We ran DFT-PBEsol on manganese replacing titanium (MnTi) (site 1 of 4) in orthorhombic Ti5Mo3 [Pmm2] (site fraction 1/20) and found that its substitutional energy is -0.05 eV. When tetragonal K3MnH5 [I4/mcm] is calculated with DFT-PBEsol (remark: not the ground state), the maximum site-projected spin moment is 3.432 μB. We ran DFT (r2SCAN) on indium replacing antimony (InSb) (site 1 of 2) in tetragonal Ca8BiSb5 [I-4] (site fraction 1/10) and found that its lattice parameter a is 9.579 angstrom, its lattice parameter c is 9.471 angstrom, its average nearest-neighbor distance at the 8-coordinate dopant site is 3.535 angstrom and its volumetric strain based on volume per atom is 1.299 %. We ran HSE12s on a (1 0 0) slab of tetragonal FeCoGa [I4mm] (5.7 Å thick layer) (remark: doubtful) and found that its spin polarisation of the electronic states near the Fermi level is 7.27 %.